DFT results

crystal, symmetry, functional, result
tetragonal K2Ca4AuSnSb2, "I4/mmm, #139", r2SCAN+rVV10, calculated density 4.03 g/cc; decomposition energy (negative if stable) 55 meV per atom; crystal binding energy relative to isolated atoms 3.21 eV per atom; density of states at the Fermi level 0.14 per eV per atom
CaRhIn2, Cmcm, DFT-r2SCAN, calculated density 6.96 g/cc; crystal binding energy relative to isolated atoms 3.71 eV per atom; density of states at the Fermi level 0.463 per eV per atom
tetragonal Sc2Os, "I4/mcm, #140", DFT-r2SCAN, calculated density 7.75 g/cc; decomposition energy (negative if stable) 62 meV per atom; crystal binding energy relative to isolated atoms 5.77 eV per atom; density of states at the Fermi level 0.60 per eV per atom
hexagonal Hf6Tl3C4, "P-6m2, #187", DFT-r2SCAN, calculated density 13.08 g/cc; decomposition energy (negative if stable) 33 meV per atom; crystal binding energy relative to isolated atoms 6.53 eV per atom; density of states at the Fermi level 0.23 per eV per atom